Calculated properties

With r²SCAN+SOC, we obtain for intermetallic W₃TaMo₂Al₂ (space group Pmm2) a formation energy of -0.17 eV per atom.

With DFT-PBEsol, we obtain for the vanadium gold aluminum carbide V₄AuAlC₂ (space group P6̄m2) an incompressibility of 201 GPa.

With r²SCAN+SOC, we obtain for Ag2Au6Al (space group Immm) a formation energy of -0.12 eV per atom.

With DFT-r2SCAN, we obtain for the (11-20) surface of La2RhSe (space group R-3m) (8.2 Å film) an average nearest-neighbor distance ⟨dNN⟩ of 2.781 angstrom, an extent of the slab's atomic coordinates along the surface normal of 6.370 angstrom and a minimum nearest-neighbour distance of 2.672 angstrom.

Calculations on the (100) intermetallic Ti₄Co surface (space group I4/m) (7.0 Å thick) with DFT-PBEsol yield an E_vac − EF of 3.65 eV.

Calculations on a (112̄0) thin film of titanium gallium nitride Ti₂GaN (thickness t ≈ 9 Å (ordered-cell indices)) with DFT-PBEsol yield an E_vac − EF of 3.26 eV.

Calculations on the (001) surface of Ti5In6 (space group Immm) (13.2 Å film) with r²SCAN+D3(BJ) yield an E_vac − EF of 3.97 eV.

Calculations on the (100) surface of BiInSe3 (space group Pnma) (9.8 Å film) with HISS yield an ionisation energy of 6.77 eV.

With DFT-r2SCAN, we obtain for ScLaO₂S (space group Cmcm) a volume per atom of 17.3 Å³/atom.

With DFT-HSE06, we obtain for the (110) ordered IrIn₀.₂Ga₀.₈ surface (space group P4/mmm) (4.2 Å thick) a density of electronic states g(E) within roughly 0.2 eV on either side of the Fermi level of 0.473 states/eV per atom.

With DFT-HSE06, we obtain for a (101̄0) thin film of ordered TaW₄.₅Mo₀.₅ (~8 Å thick ({211} of the parent cubic lattice), outermost W replaced by Re) a theoretical bandgap energy of 0.00 eV.

Calculations on a Cd dopant on an Al site in intermetallic MgZrRhAl (space group F4̄3m) (sublattice concentration 1/8) with PBEsol+D3(BJ)-ATM yield a theoretical largest energy gap near the Fermi level of 0.544 eV and a theoretical E_LUMO − E_HOMO of 0.000 eV.

With DFT (LDA), we obtain for ZrTeSe (space group Cm) a formation energy of -1.10 eV per atom.

Calculations on intermetallic RhCo₅Ni₂ (space group Pmmn) with DFT-PBEsol yield an incompressibility of 242 GPa.

Calculations on intermetallic Fe₃PtPd₂ (space group Pmmm) with DFT-PBEsol (remark: without LO-TO splitting) yield a top zone-centre optical mode of 247 cm⁻¹.

Calculations on a neutral Pd vacancy in CsRbPdS2 (space group Imm2) (35-atom cell) with DD-r²SCANH (remark: doubtful) yield a theoretical largest energy gap near the Fermi level of 1.883 eV.

Calculations on a neutral As antisite on the Ga site in Al₃GaPAs₃ (space group P3m1) (simulation box of 32 atoms) with HISS yield a theoretical largest energy gap near the Fermi level of 0.627 eV and a theoretical E_LUMO − E_HOMO of 0.627 eV.

Calculations on BiSbSeTe₂ (space group Cm) with rVV10 (remark: without LO-TO splitting) yield a top zone-centre optical mode of 157 cm⁻¹.

Calculations on K2TaNbO6 (space group Imm2) with HSEsol yield a theoretical bandgap energy of 3.43 eV. As measured, KTa0.5Nb0.5O3 (alloy) has a band gap of 3.6 eV.

Calculations on intermetallic AuCu₄Zn₄ (space group I4/mmm) with WC (remark: doubtful: it includes the strain energy of another functional's geometry) yield a formation energy of -0.14 eV per atom.

Calculations on a neutral vacant Au site (4-fold site) in intermetallic YAu₂GaAl (space group P4/nmm) (simulation box of 30 atoms) with AM05 yield a density of electronic states g(E) within roughly 0.4 eV on either side of the Fermi level of 0.486 states/eV per atom.

With DFT-HSE06, we obtain for a (101̄0) slab of yttrium manganese aluminum germanide Y₃MnAl₃Ge₂ (space group P6̄2m) (11.9 Å thick) (remark: not the ground state) a theoretical bandgap energy of 0.00 eV.

With DFT-r2SCAN, we obtain for a neutral Fe antisite on the Ge site in Fe₆BGe₂ (space group P6̄2m) (27-atom supercell, referenced to the pure elements) (remark: doubtful: it includes the strain energy of another functional's geometry) a ΔEf of 0.72 eV.

With DFT-PBEsol, we obtain for the (010) SnCsF₂Br surface (space group Cm) (3.6 Å thick) an average nearest-neighbor distance ⟨dNN⟩ of 2.339 angstrom, an extent of the slab's atomic coordinates along the surface normal of 2.735 angstrom and a minimum nearest-neighbour distance of 2.011 angstrom.